Calculated properties

VTe (Cmcm), +2.4% uniaxial deformation along [100], cell otherwise fixed by PBEsol -> mean distance to the closest neighbouring atom 2.756 angstrom, d_min(V–first shell) 2.726 angstrom, longest V–neighbour distance in the first coordination sphere 2.810 angstrom
Zr3NiO (Cmcm), (001) in-plane biaxial strain of -1% by r²SCAN -> lattice parameter along the a axis 3.302 angstrom, b-axis length 10.84 angstrom, c-axis lattice parameter 8.853 angstrom, D_calc 7.305 g/cm³, mean distance to the closest neighbouring atom 2.355 angstrom, d_min(Zr–first shell) 2.270 angstrom
ZrB12 (Fm-3m) by HSE06 -> electronic DOS in a window of about ±0.4 eV centered on the Fermi energy 0.086 states/eV per atom
Sr2La2ZnW2O12 (R-3) by CHGNet 0.3.0 (machine-learned potential) -> lowest q = 0 optical phonon frequency ν_opt (minus sign if imaginary) 66.52 1/cm
Y6Cu6InGe2 (C2/m), under 15 GPa by PET-OMat-S (machine-learned potential) -> average volume per atom 17.4 Å^3/atom
AuScO2 (R-3m) by evGW@r2SCAN -> computed minimum direct band gap 3.660 eV
La3Ni2S6 (I4/mmm), (001) in-plane biaxial strain of +2.4% by r2SCAN+rVV10+SOC -> electronic DOS in a window of about ±0.4 eV centered on the Fermi energy 0.478 states/eV per atom, energy difference ΔE with respect to the unstrained lattice 14.39 meV per atom, average in-plane normal stress (+ tensile, − compressive) 4.137 GPa
SnTeSe (Pmn21) by PBEsol -> K0 33 GPa
HfZr5C6 (C2/m), (100) in-plane biaxial strain of +1.5% by r²SCAN -> computed band-gap energy 0.00 eV
BaMgO2 (P4/mmm) by PBEsol -> polycrystalline shear modulus in the Voigt-Reuss-Hill approximation 49.19 GPa, Young's modulus (Voigt–Reuss–Hill average) 125.5 GPa, C11 150.3 GPa, C12 69.25 GPa, C13 56.07 GPa, C33 175.9 GPa
Lu3Cu3SeS5 (P31m) by HSE06 -> ΔEf -1.54 eV per atom
HgSnBi (I4mm) by PBEsol (remark: doubtful: it relaxed to a cell whose proportions differ from the given one's by over 8%) -> K0 62 GPa
Na6H4ClF (C2/m) by r2SCAN+D3(BJ) -> ΔEf -1.03 eV per atom
alpha-cristobalite GeO2 (P41212), -2.4% axial strain in the [110] direction by HSE06 -> electron effective mass m* 0.44 m_e
YScCu2O4 (P-3m1), under biaxial strain of -3.6% in the (0001) plane, other dimensions fixed by TASK -> electron effective mass m* 0.86 m_e
CdBe2S3 (Cc) by r²SCAN -> ΔEf -1.03 eV per atom
C6H8Cl6Cu2N4 (P-1) by optB88-vdW (remark: not the ground state) -> computed band-gap energy 0.16 eV
VMnGaC (P63mc) by PBEsol -> ΔEf -0.38 eV per atom
InSbSe2 (R3m) by rVV10 -> lowest q = 0 optical phonon frequency ν_opt (minus sign if imaginary) 49.77 1/cm
K2Li2SrP2 (R-3m) by HSE06 (remark: doubtful: it includes the strain energy of another functional's geometry) -> ΔEf -0.65 eV per atom
NiRh2Cu5 (Pmmm) by PET-OMat-S (machine-learned potential) -> K0 172 GPa
CSe2 (R-3m) by DD-r2SCANH -> computed minimum direct band gap 4.598 eV
MnC18N5H16O4 (P-1), +4.5% uniaxial strain along [001], other dimensions held by rVV10 (remark: doubtful) -> electron effective mass m* 3.30 m_e
Al7As3Bi4 (R3m) by HSE06 -> computed band-gap energy 0.24 eV